CuCr4VS8 (copper chromium vanadium sulfide) (Cm) by DFT (r2SCAN) => highest magnetic moment on any atom 2.72 μ_B, saturation magnetisation μ_0M_s 0.00 T, magnetic energy difference ΔE = E_other − E_FM (lowest-energy other order) -11.7 meV per magnetic atom
RaBa2Lu2UO9 (P63/mmc) by DFT (r2SCAN) => ρ_calc 8.18 g/cm^3, atomization energy per atom 6.44 eV per atom
MgV3O4 (magnesium vanadium oxide) (R3m) by r²SCAN+U => ρ_calc 5.07 g/cm^3
Na3CuC4 (sodium copper carbide) (R3m) by DFT (r2SCAN) => E_f 0.27 eV per atom
Mn2NbO6 (manganese niobium oxide) (P42/mnm) by DFT (r2SCAN) => ρ_calc 5.35 g/cm^3, atomization energy per atom 5.68 eV per atom, total density of states (TDOS) at E_F 0.16 per eV per atom
BaSrTaMoO6 (F-43m) by r²SCAN+rVV10 => E_f -3.04 eV per atom
intermetallic Ti3Zn(110) surface (Pm-3m) by DFT (r2SCAN) => surface energy γ 2.20 J/m²
Na2OsTaO6 (sodium osmium tantalum oxide) (P21/c) by DFT (r2SCAN) => highest magnetic moment on any atom 1.07 μ_B, saturation magnetisation μ_0M_s 0.00 T, magnetic energy difference ΔE = E_other − E_FM (lowest-energy other order) -268 meV per magnetic atom